Computed values

An O atom (bonded to 1 In, 1 Ga and 2 Zn; 3.64 Å from the defect) at interstitial H (charge +1; as a hydroxyl; nearest metals Ga at 2.3 Å, In at 2.5 Å, In at 2.8 Å, In at 3.1 Å and Zn at 3.2 Å) in amorphous InGaZnO4 cooled from the melt at 3 K/ps was studied in LAK on r2SCAN geometries (remark: such values missed their lab check; a learned potential made the glass; the sign means little, as η is near 1), where its ¹⁷O quadrupolar coupling constant C_Q equals -2.77 MHz.